## Ba3MgTaNbO9 (space group P3m1)
r²SCAN results
bulk modulus: 144 GPa

## Cs2Hg3I8(010) (space group Cm)
r²SCAN results
remark: perhaps lowered by a distortion
surface energy: 0.1 J/m²

## NdOsI(0001) (space group P-3m1)
r2SCAN+rVV10 results
work function: 4.5 eV

## Fe3C (space group P6322)
r2SCAN with spin-orbit coupling, self-consistent results
self-consistent anisotropy constant K in r2SCAN: 1.29 MJ/m³
self-consistent anisotropy energy per magnetic atom in r2SCAN: 0.110 meV

## LuAuIn (space group P-62m)
r²SCAN results
density: 12.37 g/cm³
energy above competing phases: -59 meV/atom
cohesive energy: 4.18 eV/atom
states at Fermi level: 0.30 per eV per atom

## MgMoF6 (space group R-3)
HSE06 fit to orders, Monte Carlo results
Curie temperature by the fit to orders in HSE06: 1 K

## Mn3Ir5 (space group Cmmm)
r²SCAN results
net magnetic moment: 0.3 μB per atom

## manganous fluoride (MnF2) (space group Pbcn)
derived from the RPA on the spins' coupling (on r2SCAN+U's orbitals) results
absolute difference in energy between parallel spins and the best other order by the RPA: 17 meV per magnetic atom

## MgV3O8 (space group C2/m)
r2SCAN+U results
remark: the magnetic order is undecided
largest atomic moment: 0.79 μB
magnetisation: 0.08 T
lead of parallel spins over the best other order: -0.2 meV per magnetic atom

## Pd4Al3Ge (space group R3)
r²SCAN results
mean linear thermal expansion at 300 K in the full quasi-harmonic approximation by r2SCAN: 13.1 10⁻⁶/K
share of the positive part of the expansion at 300 K that modes with a negative Grüneisen parameter cancel, by r2SCAN: 0.00 %

## Cu2VO5 (space group P21/c)
r2SCAN+U results
largest atomic moment: 0.66 μB
magnetisation: 0.00 T
lead of parallel spins over the best other order: -9 meV per magnetic atom

## ordered ZnTe0.2Se0.8 (space group I-4m2)
r²SCAN results
formation energy: -0.8 eV per atom

## Li4P2O8·4H2O (space group P21/c)
HSE results
theoretical least direct gap: 6.49 eV

## D019 Mn3Ga(20-21)
r²SCAN results
work function: 4.3 eV

## MgCrVO4 (space group Imma)
r2SCAN+U results
largest atomic moment: 2.44 μB
magnetisation: 0.16 T
lead of parallel spins over the best other order: -33 meV per magnetic atom

## chalcopyrite cadmium silicon diarsenide(103)
r²SCAN results
surface energy: 0.8 J/m²

## Mn2Fe3Al(151) (space group Cmmm)
r²SCAN results
surface energy: 2.3 J/m²

## In2GeBi2 (space group C2/m)
r2SCAN+rVV10 results
bulk modulus: 31 GPa

## Gd2Fe2I (space group P63/mmc)
GGA-PBEsol results
shear modulus: 36 GPa
Young's modulus: 92 GPa

## AlGeTe3 (space group R-3)
r2SCAN+rVV10 results
volume: 30 Å³ per atom

## Fe3PbGe2 (space group Cmmm)
r²SCAN results
volume: 16 Å³ per atom

## MoNi4As2(101) (space group P42/mnm), nonmagnetic calculation
r²SCAN results
remark: perhaps lowered by a distortion
surface energy: 1.2 J/m²

## Ca2ZnMn3Sn2O12 (space group P42/n)
r2SCAN+U results
formation energy: -2.2 eV per atom

## AlVO3 (space group R3c), start: HSE06
spin-polarised G0W0 from HSE06 results
margin from the conduction edge up to the lowest empty d level by G0W0 from HSE06: 0.00 eV